DFT results

We ran PW91 on monoclinic TaTi3Si3Ge (space group No. 6) and found that its density of states N(E) averaged over approximately E_F ± 0.2 eV is 0.592 states/eV per atom.
When trigonal WSnS2Se2 (space group No. 156) is calculated with PBE, the density of states N(E) averaged over approximately E_F ± 0.2 eV is 0.228 states/eV per atom.
We ran PBEsol on monoclinic ZnReS4 (space group No. 10) (P = 9 GPa) and found that its density of states N(E) averaged over approximately E_F ± 0.2 eV is 0.439 states/eV per atom.
We ran PBE on Hf2Zr3N5 (space group I4/mmm) and found that its density of states N(E) averaged over approximately E_F ± 0.2 eV is 0.316 states/eV per atom.
We ran LDA+SOC on fluorite-type PtAl2 (space group No. 225) and found that its density of states N(E) averaged over approximately E_F ± 0.2 eV is 0.391 states/eV per atom and its mean magnitude of the group velocity on the Fermi surface is 9.521 10⁵ m/s.
We ran PBE on rhombohedral HfTiBN (space group No. 160) ((0001) in-plane biaxial strain of -0.5%) and found that its density of states N(E) averaged over approximately E_F ± 0.2 eV is 0.222 states/eV per atom, its mean magnitude of the group velocity on the Fermi surface is 4.205 10⁵ m/s, its ΔE vs. the undeformed cell is 0.830 meV atom⁻¹ and its mean biaxial stress (tension positive) is -2.180 GPa.
When tetragonal ordered ScVGe0.5Si0.5 (space group No. 99) is calculated with PBE, the density of states N(E) averaged over approximately E_F ± 0.2 eV is 0.893 states/eV per atom, the spin polarization P close to the Fermi level is 6.13 % and the maximum site-projected spin moment is 0.201 Bohr magnetons.
We ran rev-vdW-DF2 on SnReSe4 (space group P-6m2) (+0.8% biaxial strain in the (0001) plane) and found that its density of states N(E) averaged over approximately E_F ± 0.2 eV is 0.532 states/eV per atom, its ΔE vs. the undeformed cell is 1.217 meV atom⁻¹ and its mean biaxial stress (tension positive) is 1.185 GPa.
We ran r2SCAN on trigonal CuZnS2 (space group No. 156) (under biaxial strain of +3% in the (0001) plane, other dimensions fixed) and found that its density of states N(E) averaged over approximately E_F ± 0.2 eV is 0.520 states/eV per atom, its mean magnitude of the group velocity on the Fermi surface is 3.597 10⁵ m/s, its ΔE vs. the undeformed cell is 18.36 meV atom⁻¹ and its mean biaxial stress (tension positive) is 5.015 GPa.
We ran PBEsol on cubic Mo (space group No. 225) and found that its density of states N(E) averaged over approximately E_F ± 0.2 eV is 1.206 states/eV per atom and its mean magnitude of the group velocity on the Fermi surface is 5.614 10⁵ m/s.
We ran WC on hexagonal Na4CaCS (space group No. 187) ([11-20]–[0001] shear strain: +1.5%) (remark: doubtful) and found that its density of states N(E) averaged over approximately E_F ± 0.2 eV is 0.124 states/eV per atom.
We ran r2SCAN on TiNiGeV (space group Pmn21) and found that its density of states N(E) averaged over approximately E_F ± 0.2 eV is 0.921 states/eV per atom.
When L12 Pt3Ag (space group No. 221) is calculated with PW91, the density of states N(E) averaged over approximately E_F ± 0.2 eV is 0.957 states/eV per atom, the shear modulus (VRH average) is 57.27 GPa, the VRH-averaged elastic modulus E is 156.6 GPa, the elastic modulus C11 is 245.3 GPa, the elastic modulus C12 is 172.0 GPa and the elastic modulus C44 is 77.23 GPa.
When hexagonal WTaTe4 (space group No. 187) ((0001) in-plane biaxial strain of -1.5%) is calculated with PBEsol, the density of states N(E) averaged over approximately E_F ± 0.2 eV is 0.580 states/eV per atom.
We ran vdW-DF-cx on tetragonal La2CuAl (space group No. 123) (uniaxial [001] strain of -1.5%) and found that its density of states N(E) averaged over approximately E_F ± 0.2 eV is 0.884 states/eV per atom, its mean magnitude of the group velocity on the Fermi surface is 3.203 10⁵ m/s, its ΔE vs. the undeformed cell is 0.824 meV atom⁻¹ and its uniaxial tensile stress (negative in compression) is -0.633 GPa.
When CoAl (space group R-3m) (+1.5% uniaxial strain along [11-20]) is calculated with LAK, the density of states N(E) averaged over approximately E_F ± 0.2 eV is 0.501 states/eV per atom, the mean magnitude of the group velocity on the Fermi surface is 4.680 10⁵ m/s, the spin polarization P close to the Fermi level is -43.15 % and the maximum site-projected spin moment is 1.570 Bohr magnetons.
We ran PBE on cubic RhAl3 (space group No. 221) (uniaxial [111] strain of -1%) and found that its density of states N(E) averaged over approximately E_F ± 0.2 eV is 0.325 states/eV per atom, its mean magnitude of the group velocity on the Fermi surface is 6.031 10⁵ m/s, its ΔE vs. the undeformed cell is 0.677 meV atom⁻¹ and its uniaxial tensile stress (negative in compression) is -1.541 GPa.
We ran PBEsol on cubic ordered Sn0.625Ge0.375 (space group No. 215) (remark: doubtful) and found that its density of states N(E) averaged over approximately E_F ± 0.2 eV is 0.065 states/eV per atom.
When orthorhombic NbAg (space group No. 65) (cell parameters taken from MoAg) is calculated with PBEsol+SOC, the density of states N(E) averaged over approximately E_F ± 0.2 eV is 0.689 states/eV per atom.
When trigonal TaSiC2 (space group No. 156) ((0001) in-plane biaxial strain of +1.5%) is calculated with PBEsol, the density of states N(E) averaged over approximately E_F ± 0.2 eV is 0.199 states/eV per atom.
When rocksalt YAs (space group No. 225) (uniaxial [001] strain of -0.75%) is calculated with PBEsol, the density of states N(E) averaged over approximately E_F ± 0.2 eV is 0.117 states/eV per atom, the ΔE vs. the undeformed cell is 0.915 meV atom⁻¹ and the uniaxial tensile stress (negative in compression) is -1.538 GPa.
We ran PBEsol on a nanosheet of VSnS4 (in-plane strain: -1%, biaxial) and found that its density of states N(E) averaged over approximately E_F ± 0.2 eV is 0.465 states/eV per atom, its spin polarization P close to the Fermi level is 43.78 %, its maximum site-projected spin moment is 0.600 Bohr magnetons, its ΔE vs. the undeformed cell is 2.180 meV atom⁻¹ and its average in-plane stress (tensile positive) is -0.923 N/m.
We ran LDA on a sheet of HfVS4 and found that its density of states N(E) averaged over approximately E_F ± 0.2 eV is 0.576 states/eV per atom, its spin polarization P close to the Fermi level is 34.02 % and its maximum site-projected spin moment is 0.636 Bohr magnetons.
We ran LAK on cubic LiMg2Ga (space group No. 225) and found that its density of states N(E) averaged over approximately E_F ± 0.2 eV is 0.238 states/eV per atom and its mean magnitude of the group velocity on the Fermi surface is 6.820 10⁵ m/s.